DFT results

Crystal	Space group	Case	Theory	Remark	Result
Ni7 Ta1	Fm-3m	uniaxially strained by +3% along [110], zero transverse strain	r2SCAN	doubtful	total magnetic moment per atom 0.29 μB per atom
Rb2Ga2As2O	C2/m	on the lattice of Rb2In2As2O	revM11	-	onset energy of strong light absorption (abs. coeff. 10/μm) 5.315 eV; R(589 nm) 12.55 %; n(589 nm) 2.097; imaginary part of the refractive index at 589 nm 0.000; n(193 nm) 2.638; imaginary part of the refractive index at 193 nm 0.635
NbMoAlC	P-3m1	-	HSE06	-	computed E_gap 0.00 eV
Y4CoCuS2	Amm2	-	r2SCAN	-	volume 21.1 Å³ per atom
Ag7 O12 Pr1	Im-3	uniaxially strained by +2.25% along [110], zero transverse strain	r2SCAN	-	density of states within about 0.4 eV of the Fermi energy 0.324 states/eV per atom; energy relative to the unstrained structure 3.902 meV/atom; uniaxial stress (tension positive) 4.809 GPa
Au6 In1 Sr2	Fm-3m	-	r2SCAN-L	-	computed E_gap 0.00 eV
C2H2Cl4	P21/c	at 1.5 GPa	HSE06+D3(BJ)	-	computed E_gap 6.55 eV
CaTiGeO5	C2/c	-	PBEsol	-	formation energy from the elements -2.72 eV/atom
Co1 Fe3 Ni4	I4/mmm	-	EAM (force field)	-	volume 11.2 Å³ per atom
molybdenum tetraboride	Immm	-	N12	-	volume 8.4 Å³ per atom
Cu1 Ru5 W2	Amm2	-	HSEsol+SOC	-	density of states within about 0.2 eV of the Fermi energy 0.520 states/eV per atom
As1 C4 Hf5	Immm	-	MACE-MPA-0 (machine-learned potential)	-	volume 13.9 Å³ per atom
Fe1 O6 Pt1 Sr2	R-3	-	SevenNet-0 (machine-learned potential)	-	bulk modulus K 148 GPa
Co3 Ir3 Mo2	Pm	-	PBEsol	-	volume 12.8 Å³ per atom
Ni1 Si2 Ti1	Pmn21	-	optB86b-vdW	doubtful: it includes the strain energy of another functional's geometry	formation energy from the elements -0.54 eV/atom
C20H10F8O4	P-1	-	LDA	doubtful	harmonic average of the effective mass of holes over crystal directions 3.109 m_0
BaLa2O4	Cmcm	+0.75% uniaxial strain along [100]	r2SCAN	doubtful	harmonic average of the effective mass of holes over crystal directions 1.758 m_0
Bi1 Rb1 Zn1	P4/nmm	-	PBEsol	-	volume 32.2 Å³ per atom
Bi1 Sb3 Te6	C2/m	C2/m atomic arrangement with 37% mixed pairs	PET-OMat-S (machine-learned potential)	-	energy relative to the Imm2 ordering -0.401 meV/atom
Ag4 Hf2 S1 Se5	Pm	-	PBEsol	-	conduction-band effective mass 0.45 m_0
Hg2 O3 Zn1	Cmc21	-	SevenNet-l3i5 (machine-learned potential)	-	lowest Γ-point phonon frequency excluding acoustic modes (imaginary reported as negative) 38.31 1/cm
AgNi2AlTe4	I-42m	on the lattice of AgZn2AlTe4	r2SCAN	-	average nearest-neighbor distance ⟨d_NN⟩ 2.630 Å; Ni-site bond length averaged over the 4 nearest neighbours 2.574 Å
Ag3 K1 O6 Rb2	C2/m	-	MACE-MPA-0 (machine-learned potential)	-	formation energy from the elements -0.76 eV/atom
Ga1 Ge1 Na1 Se4	I-4	-	GAM	-	formation energy from the elements -0.56 eV/atom